| Crystal | Symmetry | Case | Functional | Remark | Result |
|---|---|---|---|---|---|
| Zr2Ti2GeSi | P4mm | - | OFR2 | - | mean atomic volume 17.6 Å³/atom |
| SrRh2B2N | I4/mmm | at 5 GPa | r2SCAN | - | mean density of states in a window of roughly ±0.2 eV centred on E_F 0.223 states/eV per atom |
| Sc2InAlN4 | R-3m | - | PET-OMat-S+D3(BJ) (machine-learned potential) | - | Voigt–Reuss–Hill shear modulus 120.7 GPa; VRH-averaged elastic modulus E 302.1 GPa; elastic stiffness coefficient c11 385.3 GPa; elastic stiffness coefficient c12 125.5 GPa; elastic stiffness coefficient c13 95.92 GPa; elastic stiffness coefficient c33 417.3 GPa |
| Li2Ga2Se3Te | C2 | +1% biaxial strain in the (010) plane | HSE06 | - | calculated energy gap 2.92 eV |
| CdPt₂In | Pmm2 | - | PBEsol | - | bulk elastic modulus 164 GPa |
| Ta₃HfC₄ | Pmmm | - | r²SCAN+SOC | - | mean atomic volume 11.4 Å³/atom |
| LiHg2AlSe4 | I-4 | - | r2SCAN | - | lowest zone-center optical phonon frequency (negative if imaginary) 28.23 cm^-1; direction-averaged optical dielectric constant 6.913; directionally averaged long-wavelength refractive index 2.629 |
| AlPS₂TeSe | P1 | superlattice, 1/1 stacking | r2SCAN | - | formation energy from the elements -0.48 eV/atom |
| Cd₅SSe₄ | I4/mmm | - | SCAN | - | formation energy from the elements -0.60 eV/atom |
| Ga₂IClBr₄ | P1 | - | rVV10 | - | mean atomic volume 29.2 Å³/atom |
| WSi₂C₃ | Imm2 | - | vdW-DF2 | without LO-TO splitting | highest phonon wavenumber at q = 0 (without LO–TO splitting) 713 cm^-1 |
| MnNi₂ | C2/m | - | r2SCAN | not the ground state | magnetic moment per atom 1.68 μB per atom |